LaZnPO(101) slab (space group P4/nmm, tetragonal), terminated by La over ZnO, from the bulk band edges
functional: HSE06
ionization energy: 3.1 eV

GeSiS₃ (space group P2₁/c, monoclinic), antisite S on the Ge sublattice, growth conditions giving the lowest defect formation energy
functional: r2SCAN+rVV10 with HSE06 band edges
remark: further charges may be stable
formation energy at the VBM for charge state +2: 1.66 eV
formation energy at the VBM for charge state +1: 1.84 eV
formation energy at the VBM for charge state 0: 1.86 eV
formation energy at the VBM for charge state -1: 3.65 eV
formation energy at the VBM for charge state -2: 5.17 eV
formation energy at the VBM for charge state -3: 7.02 eV

diamond cubic Si (space group Fd-3m), interstitial C next to interstitial N
functional: HSE06
M_tot (q = 0): 1 μB
M_tot (q = -1): 0 μB

potassium μ-oxo-bis(pentachlororuthenate(IV)) (K₄Ru₂OCl₁₀) (space group I4/mmm, tetragonal), F incorporated on the O sublattice
functional: r2SCAN+rVV10 with HSE06 band edges
spectral width of the emission at T = 300 K (h⁺ capture, initial q = 0): 0.26 eV